DFT results

| formula | symmetry | theory | result |
|---|---|---|---|
| Fe₃Ge₂O₈ | P2₁/c | r2SCAN+U | highest phonon frequency 856 cm-1; highest longitudinal phonon frequency at gamma 853 cm-1; mean phonon frequency 385 cm-1; Debye temperature of the mean phonon frequency 738 K; widest phonon gap 45 cm-1; zero point energy 71.6 meV/atom |
| MoSi2-type Al₂Os | - | r2SCAN meta-GGA | highest phonon frequency 489 cm-1; mean phonon frequency 272 cm-1; Debye temperature of the mean phonon frequency 522 K; widest phonon gap 23 cm-1; zero point energy 50.6 meV/atom; isochoric specific heat at 298 K 0.262 J/(g K) |